Formula  Case  Functional  Remark  Result
substitutional boron on the carbon site in the vicinity of the polar-face 4H-SiC/SiO2 interface  1.3 Å into the 4H-SiC from interface 1, the Si face, (0001), of 4H-SiC against SiO2, at a site bonded to 4 Si  HSE  one site in one model  spin-only total magnetic moment of the supercell, charge state -1 0.00 Bohr magnetons; nearest-neighbor distance of the B atom, to Si, charge state -1 1.915 angstrom; IAO charge on the boron atom (q = -1) -1.21 e
one Ar atom on free-standing pristine monolayer 1H-WSe2  at the transition state for passing through  RPBE-D3(0) on r2SCAN+rVV10 geometries  bonds of the sheet break open; new bonds form within the sheet  total magnetic moment μ_tot (spin contribution) 2 Bohr magnetons
an O vacancy with added NH near the interface of amorphous SiO2 on amorphous InGaZnO4  0.3 Å into the amorphous SiO2 from interface 1  HSE  one site in one model  spin-only total magnetic moment of the supercell, charge state 0 0.00 Bohr magnetons
one H atom on free-standing graphene with a six-atom hole (one ring) whose 6 rim atoms each carry one H  at the transition state for passing through  HSE06-D3(BJ) on r2SCAN+rVV10 geometries  changing places with one of the sheet's atoms may be far easier; changing places with one of the sheet's atoms is probably far easier  total magnetic moment μ_tot (spin contribution) 1 Bohr magnetons
indium vacancy near the interface between Al2O3 and As-terminated In0.5Ga0.5As(001)  2.3 Å into the In0.5Ga0.5As from interface 2, the lower As-terminated (001) face of In0.5Ga0.5As against Al2O3, at a site bonded to 4 As  HSE  one site in one model; the defect moves or rebonds away from this site  spin-only total magnetic moment of the supercell, charge state -1 0.00 Bohr magnetons; shortest As–As internuclear distance across the vacancy with defect charge q = -1 2.49 angstrom
Hf_Si in the vicinity of the HfO2/Si(001) interface  2.7 Å into the Si from interface 2, the lower (001) face of Si against HfO2, at a site bonded to 4 Si  HSE  one site in one model  spin-only total magnetic moment of the supercell, charge state 0 0.00 Bohr magnetons; nearest-neighbor distance of the Hf atom, to O, charge state 0 2.248 angstrom; IAO charge on the hafnium atom (q = 0) 0.93 e
an O vacancy with added H near the interface of orthorhombic Hf0.5Zr0.5O2(100) on amorphous SiO2  3.0 Å into the orthorhombic Hf0.5Zr0.5O2 from interface 1  HSE  one site in one model  spin-only total magnetic moment of the supercell, charge state 0 1 Bohr magnetons; nearest-neighbor distance of the H atom, to Hf, charge state 0 2.025 angstrom; IAO charge on the hydrogen atom (q = 0) -0.32 e; largest atomic Hirshfeld spin population, on Zr, charge state 0 0.58 Bohr magnetons
O vacancy with added H near the amorphous HfO2/amorphous Al2O3 interface  0.9 Å into the amorphous HfO2 from interface 1  HSE  one site in one model; its depth differs with its charge  spin-only total magnetic moment of the supercell, charge state -1 0.00 Bohr magnetons; nearest-neighbor distance of the H atom, to Hf, charge state -1 1.932 angstrom; IAO charge on the hydrogen atom (q = -1) -0.25 e
dangling bond on a Ge atom bonded to three O, with Cl added, near the interface of GeO2 on Ge(001)  3.6 Å into the amorphous GeO2 from interface 2  HSE  one site in one model  spin-only total magnetic moment of the supercell, charge state 0 0.00 Bohr magnetons; nearest-neighbor distance of the Cl atom, to Ge, charge state 0 2.090 angstrom; IAO charge on the chlorine atom (q = 0) -0.23 e
interstitial Ir solute atom in amorphous Si:H with c_H = 10 at.%  charge +1, mean over cells' lowest sites  r²SCAN  a learned potential made the glass  net spin magnetization 0.0 Bohr magnetons
O vacancy with added H and F near the a-HfO2/a-InGaZnO4 interface  0.0 Å into the amorphous HfO2 from interface 1  HSE  one site in one model  spin-only total magnetic moment of the supercell, charge state 0 0.00 Bohr magnetons
nitrogen-vacancy–sulfur complex near the interface of Al2O3-capped GaN(0001)  1.5 Å into the GaN from interface 1, the Ga face, (0001), of GaN against Al2O3  HSE  one site in one model; its depth differs with its charge  spin-only total magnetic moment of the supercell, charge state -1 0.00 Bohr magnetons; nearest-neighbor distance of the S atom, to Ga, charge state -1 2.148 angstrom; IAO charge on the sulfur atom (q = -1) -0.17 e